HfSnMoTe₆ (space group P-3, No. 147), spin-paired calculation | r²SCAN+rVV10 | volume per atom 30.3 Å^3/atom
Hf₅Ti₂B₂ (space group P2₁/m, No. 11) | DFT-r2SCAN | volume per atom 17.1 Å^3/atom
RhZn₃As₃ (space group R-3, No. 148) | r²SCAN+rVV10 | volume per atom 16.5 Å^3/atom
Ti₃SiO₆ (space group Pca2₁, No. 29) | r²SCAN+U | volume per atom 10.6 Å^3/atom